Simulation summary

compound	space group	system	method	result
tantalum germanide (TaGe)	P2<sub>1</sub>3, no. 198	-	DFT-LDA	N(E) within ~0.2 eV of E<sub>F</sub> 0.331 states/eV per atom
copper thallium telluride (CuTlTe<sub>2</sub>)	I-42d, no. 122	shear strain of +2.25% between the [100] and [001] directions	GGA-PBEsol	N(E) within ~0.2 eV of E<sub>F</sub> 0.135 states/eV per atom; strain-induced change in total energy 1.138 meV/atom; shear stress τ 0.516 GPa
La<sub>2</sub>Ni<sub>2</sub>Ag intermetallic	Cmmm, no. 65	-	GGA-PBEsol	N(E) within ~0.2 eV of E<sub>F</sub> 0.776 states/eV per atom
Ti2IrGe2	P4/mbm	-	r²SCAN	N(E) within ~0.2 eV of E<sub>F</sub> 0.537 states/eV per atom